Calculated properties

## zincblende GaAs, substitutional manganese on the gallium site, charge 0, spin 2, about C3v symmetry, nucleus: Mn with 4 As at 2.50 to 2.52 Å, part of the defect and with the most spin
r²SCAN on HSE06 geometries results
remark: transition-metal guests' couplings missed their lab check; the orbital term is left out, and may be large
⁵⁵Mn isotropic hyperfine coupling constant: -18.3 MHz
axial hyperfine constant b(⁵⁵Mn) (A∥ = A_iso + 2b): -5.21 MHz

## wurtzite GaN (space group P6₃mc), substitutional manganese on the gallium site paired with a gallium monovacancy, charge 0, spin 5/2, about Cs symmetry, nucleus: Mn with 4 N at 1.72 to 1.98 Å, part of the defect and with the most spin
r²SCAN on HSE06 geometries results
remark: transition-metal guests' couplings missed their lab check; may be spin-contaminated; the orbital term is left out, and may be large
⁵⁵Mn isotropic hyperfine coupling constant: -43.4 MHz
axial hyperfine constant b(⁵⁵Mn) (A∥ = A_iso + 2b): -30.2 MHz

## zincblende Si₀.₅Ge₀.₅, substitutional manganese on the silicon site, an ordered alloy, charge -2, spin 5/2, about Td symmetry, nucleus: Mn with 4 Ge at 2.46 Å, part of the defect and with the most spin
DD-PBE0 on HSE06 geometries results
remark: transition-metal guests' couplings missed their lab check; the orbital term is left out, and may be large
⁵⁵Mn isotropic hyperfine coupling constant: -38.7 MHz
axial hyperfine constant b(⁵⁵Mn) (A∥ = A_iso + 2b): 0.00 MHz

## zincblende BN, substitutional manganese on the boron site, charge +1, spin 1/2, about D2d symmetry, nucleus: Mn with 4 N at 1.75 Å, part of the defect and with the most spin
DD-PBE0 on HSE06 geometries results
remark: transition-metal guests' couplings missed their lab check; the orbital term is left out, and may be large
⁵⁵Mn isotropic hyperfine coupling constant: -56.8 MHz
axial hyperfine constant b(⁵⁵Mn) (A∥ = A_iso + 2b): 147 MHz

## zincblende InP, substitutional manganese on the indium site, charge -1, spin 5/2, about Td symmetry, nucleus: Mn with 4 P at 2.48 Å, part of the defect and with the most spin
DD-PBE0 on HSE06 geometries results
remark: transition-metal guests' couplings missed their lab check; the orbital term is left out, and may be large
⁵⁵Mn isotropic hyperfine coupling constant: -66.4 MHz
axial hyperfine constant b(⁵⁵Mn) (A∥ = A_iso + 2b): 0.00 MHz

## rutile TiO₂, substitutional manganese on the titanium site, charge -1, spin 2, about D2h symmetry, nucleus: Mn with 6 O at 1.94 to 2.09 Å, part of the defect and with the most spin
HSE06 results
remark: transition-metal guests' couplings missed their lab check; the orbital term is left out, and may be large
⁵⁵Mn isotropic hyperfine coupling constant: -130 MHz
axial hyperfine constant b(⁵⁵Mn) (A∥ = A_iso + 2b): 31.2 MHz

## 3C-SiC (space group F-43m), Mn on Si's site, 3C polytype, charge -1, spin 2, about Cs symmetry, nucleus: Mn with 4 C at 2.01 to 2.02 Å, part of the defect and with the most spin
PBEsol on HSE06 geometries results
remark: transition-metal guests' couplings missed their lab check; the orbital term is left out, and may be large
⁵⁵Mn isotropic hyperfine coupling constant: -52.7 MHz
axial hyperfine constant b(⁵⁵Mn) (A∥ = A_iso + 2b): 2.14 MHz